Simulation summary

crystal; space group; system; method; remark; result
Ag7Cu6Al; Pm; -; DFT-PBEsol; -; DOS within ~0.4 eV of E_F 0.290 states/eV per atom
HfPtSe4; P-3m1; -; PBE+D3(BJ); doubtful: the average over energy may be far from the value at the Fermi level itself, and can even change the other way; DOS within ~0.4 eV of E_F 0.150 states/eV per atom
A15 Zr3Sn; Pm-3n, no. 223; point defect V_Zr (q = 0), 32 atoms/cell; r²SCAN+rVV10; -; DOS within ~0.4 eV of E_F 1.120 states/eV per atom
ordered Nb2Si0.5GeSn1.5; Imm2, no. 44; -; DFT-PBEsol; -; DOS within ~0.4 eV of E_F 0.625 states/eV per atom
C1 Ge1 Si2; P-4m2, no. 115; point defect As_Ge, 1-in-8 replacement; DFT-PBE; -; DOS within ~0.4 eV of E_F 0.166 states/eV per atom
AlB2-type TaB2; P6/mmm; neutral H interstitial, under +0.75% of biaxial strain in the (0001) plane, 24-atom cell; DFT (LDA); -; DOS within ~0.4 eV of E_F 0.316 states/eV per atom
ZrTa2HfN2; P4mm; neutral Ta-on-Hf antisite, 24-atom cell; DFT-PBEsol; -; DOS within ~0.4 eV of E_F 0.551 states/eV per atom
ordered PtSe1.25Te0.75; P3m1, no. 156; -; DFT-PBE; -; DOS within ~0.4 eV of E_F 0.330 states/eV per atom
ordered Mg0.75Cd0.25Cu2; P-4m2, no. 115; -; DFT-PBEsol; -; DOS within ~0.4 eV of E_F 0.374 states/eV per atom
SnSi4C; P3m1; under -1.6% of biaxial strain in the (0001) plane (on the ordered crystal's own axes); DFT-PBEsol; -; DOS within ~0.4 eV of E_F 0.268 states/eV per atom
Ge6 Sb2 Si10 W9; Cm, no. 8; near configuration; DFT (r2SCAN); -; "DOS within ~0.4 eV of E_F 0.212 states/eV per atom; pair binding energy (negative = bound) -0.131 eV"
Pd1 Pt1 Si2; Pmn2_1, no. 31; point defect V_Si (q = 0) (site 1 of 2), 32 atoms/cell; DFT-PBE; -; DOS within ~0.4 eV of E_F 0.262 states/eV per atom
In1 N4 Ti3; Pm-3m, no. 221; point defect S_N (next to 6 Ti), 1-in-16 replacement; DFT (LDA); -; DOS within ~0.4 eV of E_F 0.375 states/eV per atom
C2 Cu1 N2 S2; -; point defect Li_Cu in a sheet, 1-in-5 replacement; RPBE; -; DOS within ~0.4 eV of E_F 0.296 states/eV per atom
fcc iridium; -; -; DFT-PBE; -; DOS within ~0.4 eV of E_F 0.927 states/eV per atom
ordered Ta0.5Nb0.5N; P-6, no. 174; point defect P_N (next to 2 Nb and 3 Ta), 1-in-18 replacement; DFT-PBE; -; DOS within ~0.4 eV of E_F 0.146 states/eV per atom